Computed values

Formula; Symmetry; Case; Theory; Remark; Result
BaSrZn2; P4/mmm; neutral H interstitial, 32-atom cell; r²SCAN+D4+SOC; -; electronic density of states near the Fermi level (within about 0.4 eV) 0.706 states/eV per atom
CaLa2Ni4Ga2; No. 12; -; HSE06 hybrid DFT; -; electronic density of states near the Fermi level (within about 0.4 eV) 0.470 states/eV per atom
Y3Rh2AgIn3; No. 157; neutral Y-on-Rh antisite (Y_Rh), calculated in a cell of 27 atoms; r2SCAN meta-GGA; -; electronic density of states near the Fermi level (within about 0.4 eV) 0.564 states/eV per atom
La5Ru2Ga; No. 69; Y at the La position (Y_La) (site 1 of 3), substitution level 1/20; DFT (PBEsol); -; electronic density of states near the Fermi level (within about 0.4 eV) 0.903 states/eV per atom
Co; Fm-3m; Hf substituting for Co, 12.5% Hf; HSE06 hybrid DFT; -; "electronic density of states near the Fermi level (within about 0.4 eV) 0.241 states/eV per atom; spin polarization near the Fermi level 46.45 %; net spin magnetic moment per cell 11.32 μB; largest on-site spin moment 1.848 μB"
iridium(IV) oxide; No. 136; S at the O position (S_O), substitution level 1/16; HSE06 hybrid DFT; -; electronic density of states near the Fermi level (within about 0.4 eV) 0.349 states/eV per atom
Zr4P3O; No. 65; -; DFT (PBEsol); -; electronic density of states near the Fermi level (within about 0.4 eV) 0.502 states/eV per atom
Hf2Ti2S5Se3; P3m1; -; rVV10; -; electronic density of states near the Fermi level (within about 0.4 eV) 0.277 states/eV per atom
MgNiO3; No. 62; -; DFT (PBEsol); -; electronic density of states near the Fermi level (within about 0.4 eV) 0.426 states/eV per atom
Rh3Pt12Cu; No. 123; Fe at the Pt position (Fe_Pt) (site 3 of 5), 8.33% Fe doping; HSE06 hybrid DFT; doubtful: the cells may be in different spin or electronic states, so their differences needn't come from the stated change; "electronic density of states near the Fermi level (within about 0.4 eV) 0.633 states/eV per atom; spin polarization near the Fermi level -3.41 %; net spin magnetic moment per cell 5.202 μB"
1T-silicon ditelluride; -; Pd at the Si position (Pd_Si), substitution level 1/9; HSE06 hybrid DFT; -; electronic density of states near the Fermi level (within about 0.4 eV) 0.226 states/eV per atom
NbWS2Te2; -; Se substituting for S (next to 2 Nb and 1 W) in a sheet, 1 in 12; DFT (PBEsol); doubtful: the cells may differ in a second way, such as a distortion that only some of them made, so their differences needn't come from the stated change; electronic density of states near the Fermi level (within about 0.4 eV) 0.559 states/eV per atom
Mo2V2S3Se5; No. 156; Bi at the vanadium position (Bi_V) (next to 6 Se), substitution level 1/6; r²SCAN+D3(BJ); -; "electronic density of states near the Fermi level (within about 0.4 eV) 0.251 states/eV per atom; spin polarization near the Fermi level 16.84 %; net spin magnetic moment per cell 5.108 μB; largest on-site spin moment 1.175 μB"
Sr2AlPbBi4; No. 51; -; DFT-LDA; -; electronic density of states near the Fermi level (within about 0.4 eV) 0.500 states/eV per atom
La2IrPt3Si4; P-4m2; -; HSE06 hybrid DFT; -; electronic density of states near the Fermi level (within about 0.4 eV) 0.374 states/eV per atom
Ti2Nb8Ge3Si3; P1; neutral Ti-on-Si antisite (site 1 of 2), 32-atom cell; r²SCAN+D3(BJ)-ATM+SOC; -; electronic density of states near the Fermi level (within about 0.4 eV) 0.642 states/eV per atom
V3Ni5; No. 55; -; DFT (PBEsol); -; electronic density of states near the Fermi level (within about 0.4 eV) 1.042 states/eV per atom
Ta2NbFe9; No. 166; neutral Fe vacancy defect (v_Fe) (site 2 of 3), calculated in a cell of 36 atoms; r2SCAN meta-GGA; -; "electronic density of states near the Fermi level (within about 0.4 eV) 0.815 states/eV per atom; spin polarization near the Fermi level -0.25 %; net spin magnetic moment per cell 51.31 μB; largest on-site spin moment 2.634 μB"
Ba2Pt2Ga2SnPbGe2; C2; -; optB88-vdW; -; "electronic density of states near the Fermi level (within about 0.4 eV) 0.385 states/eV per atom; ΔE_mix vs. Aem2 BaPtGaSnGe and Aem2 BaPtGaPbGe 2.283 meV/atom"
Ti6NO; No. 163; neutral B interstitial defect (B_i), calculated in a cell of 64 atoms; HSE12s; -; electronic density of states near the Fermi level (within about 0.4 eV) 0.401 states/eV per atom
4Hb-tantalum disulphide; -; Li at the Ta position (Li_Ta) (site 2 of 2), substitution level 1/12; HSE06+D3(BJ); -; electronic density of states near the Fermi level (within about 0.4 eV) 0.325 states/eV per atom
TiNi2Al3; No. 123; -; TASK; -; electronic density of states near the Fermi level (within about 0.4 eV) 0.471 states/eV per atom
Ni6BSn2; Fm-3m; -; MGGAC; -; electronic density of states near the Fermi level (within about 0.4 eV) 0.550 states/eV per atom
Pt2NiPdAu2Ga2; No. 99; -; DFT (PBEsol); -; "electronic density of states near the Fermi level (within about 0.4 eV) 0.327 states/eV per atom; ΔE_mix vs. P4mm PtPdAuGa and P4mm PtNiAuGa 16.11 meV/atom"
SrCuSb; No. 194; Lu at the Sr position (Lu_Sr), 25% Lu doping; LDA (VWN); -; electronic density of states near the Fermi level (within about 0.4 eV) 0.357 states/eV per atom
Ti2PtAl3; No. 194; neutral Ti-on-Al antisite (Ti_Al), calculated in a cell of 36 atoms; BEEF-vdW; -; "electronic density of states near the Fermi level (within about 0.4 eV) 0.913 states/eV per atom; spin polarization near the Fermi level -6.47 %; largest on-site spin moment 0.446 μB"
IrRh5Co8; C2; -; DFT (PBEsol); -; "electronic density of states near the Fermi level (within about 0.4 eV) 1.386 states/eV per atom; spin polarization near the Fermi level -17.13 %; largest on-site spin moment 1.731 μB; ΔE_mix vs. Imm2 Ir3Co4 and Imm2 Rh3Co4 -3.015 meV/atom"
D019 Ti3Sn; P63/mmc; Pb substituting for Sn, 25% Pb; DFT (PBEsol); -; electronic density of states near the Fermi level (within about 0.4 eV) 1.228 states/eV per atom
Pd12CuIn3; No. 123; Cd at the Pd position (Cd_Pd) (site 1 of 5), substitution level 1/24; HSE06 hybrid DFT; -; electronic density of states near the Fermi level (within about 0.4 eV) 0.443 states/eV per atom
Ti3Cu; Pm-3n; neutral Ti-on-Cu antisite, 32-atom cell; DFT (PBEsol); -; electronic density of states near the Fermi level (within about 0.4 eV) 1.315 states/eV per atom
LaRh2Zn5; No. 71; Ga at the Zn position (Ga_Zn) (9-fold site), substitution level 1/20; WC; -; electronic density of states near the Fermi level (within about 0.4 eV) 0.477 states/eV per atom
Ta3Mo3Al2C4; No. 164; -; HSEsol; -; electronic density of states near the Fermi level (within about 0.4 eV) 0.365 states/eV per atom